crystal & space group & system & theory & remark & result & expt. \\
\hline
PbFBr & C2/m & - & TASK & doubtful & reciprocal of the direction-averaged inverse hole effective mass 1.260 m0 & - \\
Mg2Zn3S5 & Imm2 & +1% uniaxial strain along [010], other dimensions held & r2SCAN meta-GGA & - & reciprocal of the direction-averaged inverse hole effective mass 0.569 m0; energy difference ΔE with respect to the unstrained lattice 0.680 meV atom⁻¹; longitudinal stress in uniaxial tension (+) or compression (−) 1.171 GPa & - \\
C$_{18}$H$_{14}$O$_2$Se$_2$ & P$\bar{1}$ & +0.75% (010) biaxial strain & HSE06+D3(BJ) & doubtful & reciprocal of the direction-averaged inverse hole effective mass 1.534 m0 & - \\
C$_5$H$_5$NO$_3$S & P2$_1$/c & at 3 GPa & rVV10 & doubtful & reciprocal of the direction-averaged inverse hole effective mass 6.575 m0 & - \\
C$_7$H$_7$ClO$_4$ & P$\bar{1}$ & at 2 GPa & rVV10 & doubtful: two programs disagree under rVV10 & reciprocal of the direction-averaged inverse hole effective mass 3.316 m0 & - \\
AlN & - & +4.5% [1$\bar{1}$00]/[11$\bar{2}$0] shear strain & HSE06 hybrid DFT & doubtful: the result may have an error that comes from the set-up or the analysis & reciprocal of the direction-averaged inverse hole effective mass 0.696 m0 & - \\
C$_{13}$H$_{17}$F$_2$N$_5$O$_2$Pt & P$\bar{1}$ & - & r2SCAN+D3(BJ) & - & reciprocal of the direction-averaged inverse hole effective mass 0.924 m0; isotropic shear modulus μ (Hill approximation) 5.21 GPa; Young's modulus (Voigt–Reuss–Hill average) 13.76 GPa; isotropic Poisson ratio (VRH) 0.321 & - \\
PbGe7SeTe7 & Cm & -3% uniaxial strain along [100] & r2SCAN meta-GGA & doubtful: the cell's symmetry or starting geometry may have kept it from a lower structure & reciprocal of the direction-averaged inverse hole effective mass 0.301 m0; energy difference ΔE with respect to the unstrained lattice 3.198 meV atom⁻¹; longitudinal stress in uniaxial tension (+) or compression (−) 0.797 GPa & - \\
MnS & R$\bar{3}$m & - & DFT (PBEsol) & - & reciprocal of the direction-averaged inverse hole effective mass 0.221 m0; largest on-site spin moment 4.038 μB & MnS (α, Fm-3m): ordered moment 5 μB (for Mn, 4.2 K) \\
C$_3$H$_9$ClSi & P2$_1$/m & at 2 GPa & TM & doubtful & reciprocal of the direction-averaged inverse hole effective mass 1.680 m0 & - \\
GaB$_4$As$_3$PSb & P1 & +2% (100) biaxial strain, out-of-plane dimension fixed & r2SCAN meta-GGA & - & reciprocal of the direction-averaged inverse hole effective mass 0.220 m0; energy difference ΔE with respect to the unstrained lattice 11.44 meV atom⁻¹; avg. in-plane stress (+ = tension) 5.670 GPa & - \\
C2Br3N & Cmc21 & at 3 GPa & DFT-LDA & - & reciprocal of the direction-averaged inverse hole effective mass 0.965 m0 & - \\